We ran r2SCAN meta-GGA on Sc3P2Se (P63/mmc) and found that its states at the Fermi level is 0.25 per eV per atom.
We ran r2SCAN meta-GGA on Sc3MoRu4 (R-3m) and found that its permittivity at 633 nm (ε1) is 5.4 and its permittivity at 633 nm (ε2) is 34.